First-principles data

At the binary-encounter-Bethe (BEB) theory on G0W0 levels//ωB97X-D3(BJ) level, gaseous Ru(allyl)I(CO) (name: (allyl)(carbonyl)iodoruthenium) (remark: not checked against measurements) shows an electron-impact ionisation rate coefficient for Maxwellian electrons at kT = 2 eV of 1.2e-15 m³/s, an electron-impact ionisation rate coefficient for Maxwellian electrons at kT = 3 eV of 7.8e-15 m³/s, an electron-impact ionisation rate coefficient for Maxwellian electrons at kT = 5 eV of 4.1e-14 m³/s and an electron-impact ionisation rate coefficient for Maxwellian electrons at kT = 10 eV of 1.8e-13 m³/s.

According to RPBE on r2SCAN geometries, vacancy-mediated migration of Be in NTa (space group P6̄2m) (substituting for Ta, as a complex with a vacant Ta site) (remark: not checked against measurements; may not be converged with the cell's size) has a binding energy of the solute–vacancy pair (positive values mean binding) of 0.39 eV.

According to DFT (LDA), perovskite CaTiO3 with 4 Sr for Ca and 4 Hf for Ti in 8 formula units (one quasi-random cell, stress-free, space group P1) (remark: not checked against measurements) has a theoretical band-gap energy of 2.69 eV.

At the DFT-PBEsol level, diffusion of Ti along the Σ11 (332)[11̄0] symmetric tilt GB in fcc Al (remark: the same calculation in r2SCAN missed its lab check; may depend on the cell's width) shows a barrier to titanium migration by an interstitial or interstitialcy mechanism along [11̄0] of 0.94 eV.

At the r2SCAN ΔSCF on r2SCAN+rVV10 geometries level, an F atom (bonded to C, and to Ti of the surface) of intact adsorbed CF3 on bare TiN(100) (coverage 0.86 per nm²) (remark: its lab check passed, but had no case like this) shows a F 1s core-level binding energy (CLBE, Fermi-level reference, aligned to one measured peak) of 686.36 eV.

According to DFT-HSE06, the (V_O + F) complex near the SiO₂/Si₀.₅Ge₀.₅(001) interface with Si₀.₅Ge₀.₅ coherently strained to Si (within Si₀.₅Ge₀.₅, 0.3 Å from interface no. 1) (remark: one site in one model; not checked against measurements) has an E_bind of F (isolated-atom reference, positive = stable against loss of the atom), same charge 0 with and without the atom of 4.18 eV, a fluorine binding energy referenced to the free atom (Fermi energy at the Si₀.₅Ge₀.₅ valence-band maximum, positive if favourable) of 4.68 eV, a BE w.r.t. free F atom (positive = bound, midgap EF in Si₀.₅Ge₀.₅) of 4.31 eV and a binding energy relative to an isolated F atom with the Fermi level at the conduction band minimum of Si₀.₅Ge₀.₅ (positive = bound) of 4.54 eV.

At the optB86b-vdW on r2SCAN geometries level, dissolved Sb in Ta2C (space group P-3m1) (rich limits set by the pure elements or spontaneous vacancies, ignoring other compounds) (remark: not checked against measurements) shows a Ta-rich equilibrium activation enthalpy of interstitial diffusion, with its most stable site as the zero of energy of 7.41 eV and a C-rich equilibrium activation enthalpy of interstitial diffusion, with its most stable site as the zero of energy of 8.41 eV.

According to DFT-r2SCAN, interstitial O near the interface of amorphous HfO2 on amorphous Al2O3 (5.8 Å into the amorphous HfO2 from interface 1, bonded to 3 Hf + 1 O at charge +2, bonded to 4 Hf at charge -2, Fermi level at the VBM of amorphous HfO2, against O2 molecules) (remark: one site in one model; not checked against measurements) has an E_form(q = +2) of 0.17 eV, an E_form(q = +1) of 0.49 eV and an E_form(q = 0) of 0.67 eV.

According to DD-PBE0 on HSE06 geometries, a Ge atom occupying a La lattice site (Ge_La) in hexagonal La₂O₃ (charge -2, spin 1/2, about C1 symmetry, nucleus: Ge with 2 O at 1.94 to 1.98 Å and 1 La at 3.25 Å, part of the defect and with the most spin) (remark: this charge is never the stable one; the sign means little, as η is near 1) has an e²qQ/h of ⁷³Ge of 46.7 MHz.

According to DFT-PBEsol, S diffusion along the Σ7 (321)[-111] symmetric tilt grain boundary in fcc Ir (remark: the same calculation in r2SCAN missed its lab check) has a migration energy of the S–vacancy pair on Ir sites along [1̄11] of 1.81 eV, a migration energy of the S–vacancy pair on Ir sites along [14̄5] of 2.10 eV, a barrier to sulfur migration by an interstitial or interstitialcy mechanism along [1̄11] of 1.32 eV and a barrier to sulfur migration by an interstitial or interstitialcy mechanism along [14̄5] of 1.88 eV.

According to RPBE, an isolated W adatom on Ta(110) with 25% Ir in the top layer (remark: the same calculation in r2SCAN+rVV10 missed its lab check on metal adatoms; the added element's arrangement is assumed) has an adsorption energy referenced to the isolated gas-phase atom (negative if bound) of -6.124 eV.

At the r2SCAN ΔSCF on r2SCAN+rVV10 geometries level, a Cl atom (bonded to W; accepting an H bond from O; one of 2 alike) of intact adsorbed WCl6 on monoclinic HfO₂(1̄11) hydroxylated to 2.3 bridged and 2.3 terminal OH groups/nm² (adsorbed at a surface density of 0.76 × 10¹⁴ per cm²) (remark: not checked against measurements; at best metastable, as a reacted form is lower; a bond of the surface opens) shows an initial-state contribution to the Cl 2p3/2 core-level shift relative to Cl bonded to W in gas-phase WCl₆ of -0.59 eV.

According to HISS, Cl_O in amorphous In-Ga-Zn-O (In:Ga:Zn = 1:4:1) (on a fourfold-coordinated O site with Ga (1.85, 1.90, 2.13 Å) and Zn (2.20 Å) neighbors in the pristine host) (remark: a learned potential made the glass; not checked against measurements; one site in one model) has a ΔE_rxn of O vacancy filling (½Cl₂ reference, charge 0 → +1, EF = EC, negative when favored) of -0.84 eV and a ΔE_rxn of O vacancy filling (½Cl₂ reference, charge +2 → +1, EF = EC, negative when favored) of -1.73 eV.

At the ωB97M-V/SMD//B3LYP-D4 level, the aqueous cleavage of the Si-C bond of SiF3-CH2NH2 (a cluster model of a low-k film, as made or after a plasma) by HF2⁻ (3 further explicit waters, etchant at 1 mol/L, associative path) (remark: this method missed its lab check; no saddle was found, so a constrained structure stands in for it) shows an electronic energy of the first saddle point (Si–F bond formation) measured from the separated reactants of -47.3 kJ mol⁻¹.

At the r2SCAN on r2SCAN+rVV10 geometries level, an O atom (in C13H17HfO; bonded to C and Hf) of reacted Hf(MeCp)2Me(OMe) (split into C13H17HfO (on O) and CH3 (on Cu)) on pristine Cu₂O (111) facet (adsorbed at a surface density of 0.81 × 10¹⁴ per cm²) (remark: another termination may be more stable; the surface is metastable, as it has a lower form; includes a rearrangement of the slab; other products may be lower; less sure, as electrons probably drifted into a level that the hole pulls down) shows a Bader charge on O in the core-hole state, including the charge of the hole of -0.73 e and a gain in QTAIM electron population of the adsorbate due to the core hole (exaggerates the charge transfer) of 0.18.

According to DFT-r2SCAN, a periodically ordered alloy containing 1 Te_Cu per 16 Cu lattice sites in Cu (space group Fm3̄m) (neutral Im-3m Cu₁₅Te cell, [110] uniaxial tensile loading, all other stresses relaxed to zero) has a deformation energy ΔE at 10% strain in tension of 20.7 meV atom⁻¹.

According to r2SCAN ΔSCF on r2SCAN+rVV10 geometries, a C atom (in C5H5MgO3; bonded to H and 2 C; C-C 1.34 to 1.47 Å) of the adsorbed product of the step O-Mg(C5H5)* + O3 → O-Mg(C5H5O3)* (earlier: MgCp2 binds at O-H and loses Cp as CpH) on α-cristobalite SiO2(101) with 4.9 single silanols per nm² (coverage 0.61 per nm²) (remark: not checked against measurements; the product may have lower forms) has a C 1s binding energy shift relative to C bonded to H, 2 C and Mg in gas-phase MgCp2 of -0.54 eV, an initial-state contribution to the C 1s core-level shift relative to C bonded to H, 2 C and Mg in gaseous MgCp2 of -0.07 eV and a core-hole screening (final-state) term of the C 1s shift relative to C bonded to H, 2 C and Mg in gaseous bis(cyclopentadienyl)magnesium of -0.47 eV.

According to LAK on r2SCAN geometries, a Zn atom (bonded to 4 O; 3.99 Å from the defect) at interstitial H (charge -1; as H on metal; nearest metals Zn at 1.7 Å, Ga at 1.7 Å, Ga at 3.2 Å, Ga at 3.3 Å and Ga at 3.4 Å) in gallium zinc oxide (amorphous, 2 Ga per 1 Zn) (remark: such values missed their lab check; a learned potential made the glass; usually not the lowest form at this charge; includes a lasting rearrangement of the glass) has a ⁶⁷Zn quadrupole coupling C_Q (eQV_zz/h) of 21.1 MHz.

At the DD-PBE0 on HSE06 geometries level, the N-Nb pair (N_O–Nb_Zr) in m-O₂Zr (charge -1, spin 1/2, on the O site with 4 Zr at a mean 2.21 Å, about C1 symmetry, nucleus: Zr with 7 O at 2.05 to 2.28 Å, 3.43 Å from the atom with the most spin) (remark: not checked against measurements) shows a quadrupole interaction constant eQV_zz/h for zirconium-91 of -21.2 MHz.

According to r2SCAN+rVV10//rev-vdW-DF2, SiH₂I₂* scission to SiHI₂* + H* over Ni-terminated δ-phase Ni₂Si (100) (lattice axes b < a < c) carrying 2.9 preadsorbed CH₂CHCH₂ per nm² (supercell area of 1.05 nm²) (remark: the same calculation in rev-vdW-DF2 missed its lab check on clean surfaces' barriers; the layer rearranges into a higher form than its reference, and a lower one may exist; it may split as it lands) has an ETS − EIS, with the adsorbed reactant as initial state of 0.10 eV.

At the DFT-r2SCAN level, an H atom (of a hydroxyl; nearest O at 0.983 and 1.73 Å; its O has Ga at 2.02 Å (which has 6 O), Zn at 2.11 Å (3 O), Zn at 2.12 Å (4 O)) at interstitial H (charge -1; as a hydroxyl; nearest metals Zn at 2.2 Å, Zn at 2.3 Å, Ga at 2.4 Å, Ga at 2.5 Å and Zn at 2.6 Å) in gallium zinc oxide (amorphous, 1 Ga per 1 Zn) (remark: such values missed their lab check, which had only other elements; a learned potential made the glass; metals trap two of the electrons; includes a lasting rearrangement of the glass) shows a C_Q(²H) of 0.231 MHz and an asymmetry ηQ of the quadrupole coupling tensor of 0.07.

According to LAK on r2SCAN geometries, an O atom (bonded to 2 In and 1 Zn at 1.98 to 2.24 Å) in indium zinc oxide (amorphous, 2 In per 1 Zn) (defect-free quenched configuration #3) (remark: such values missed their lab check; a learned potential made the glass) has a ¹⁷O NMR quadrupolar coupling parameter C_Q of 2.67 MHz.

According to r2SCAN+rVV10, antipolar orthorhombic (Pbca) ZrO₂ doped with 12.5 cat.% Ce (in-plane lattice fixed to the polar phase's (001) plane at -2% biaxial strain, most stable orientation of this phase, one Zr₂₈Ce₄O₆₄ special quasirandom structure) (remark: not checked against measurements) has a shortest edge length of the pseudo-cubic unit cell of 5.010 Å, an intermediate edge length of the pseudocubic cell of 5.200 Å and a long-axis lattice parameter of the pseudocubic cell of 5.308 Å.

At the HISS level, a Tc atom occupying a Si lattice site (Tc_Si) in β-N₄Si₃ (space group P6₃/m) (net magnetization 2 μB (q = -3), 3 μB (q = -4), metastable geometry for q = -3) (remark: one charge is never the lowest (negative U); an unsure charge correction; this method missed its lab check) shows a trap level Et − Ev (3-/4-) of 3.97 eV and a trap depth Ec − Et (3-/4-) of 2.66 eV.